Rh2In5 in C2/m by BEEF-vdW (remark: doubtful: it includes the strain energy of another functional's geometry) → formation energy from the elements -0.22 eV atom⁻¹
Ti3Ta3GeSi2 in P-62m by HSE06 hybrid DFT → compression modulus 192 GPa